Computed values

- InGeAsS (R3m), wavelength: 580, thickness: 500, diameter: 5, bias: 0, gap: HSE06, bands: semilocal: a photodiode's simulation (drift-diffusion, with HSE06's gap and AMSET on r²SCAN's bands) quantum efficiency at 580 nm 77 %, saturation current density 7605.6 A/cm²